HSE06 on r2SCAN geometries predicts that an O atom (bonded to 2 In, 1 Ga and 1 Zn; to 2 In and 1 Ga without the defect; 3.99 Å from the defect) at interstitial H (charge +1; as a hydroxyl; nearest metals Zn at 2.4 Å, In at 2.5 Å, Zn at 2.6 Å, Ga at 3.3 Å and Ga at 3.7 Å) in amorphous InGaZnO4 of low density (4.75 g/cm³) (remark: such values missed their lab check; a learned potential made the glass) has a ¹⁷O quadrupole coupling constant (C_Q) of 2.54 MHz.